compound & symmetry & system & theory & theoretical bandgap energy [eV] & experiment \\
\hline
ordered W$_{0.5}$Mo$_{0.5}$S$_{0.5}$Se$_{1.5}$ & P3m1, No. 156 & +2% isotropic strain within the (0001) plane & GW (G0W0@PBE) & 1.1 & - \\
FeCoSi$_4$ & R-3m, No. 166 & -1.2% isotropic strain within the (0001) plane & DFT-PBEsol & 0.0 & - \\
rock-salt BaS & - & - & HSE06@PBE & 3.0 & band gap = 3.78 eV \\
KLaHf$_2$O$_6$ & Amm2, No. 38 & - & hybrid DFT (HSE06) & 5.1 & - \\
MoCrSi$_2$ & P2$_1$, No. 4 & -0.8% isotropic strain within the (100) plane & DFT-PBEsol & 0.0 & - \\
HfSnS$_2$Se$_2$ & - & 2D sheet & DFT-PBE & 0.0 & - \\
Si$_3$CO$_8$ & C2, No. 5 & ε$_{biax}$ = +1.5% in the (001) plane, all other strains zero & PBE0@PBE & 8.6 & - \\
ordered WS$_{1.25}$Se$_{0.75}$ & P3m1, No. 156 & -1.5% isotropic strain within the (0001) plane & PBE0@PBE & 1.9 & - \\